Y-Ga compound YGa2 (space group P6/mmm, no. 191) by PBEsol+SOC -> DOS within ~0.2 eV of EF 0.416 states/eV per atom, Fermi-surface average of vF 6.364 10⁵ m/s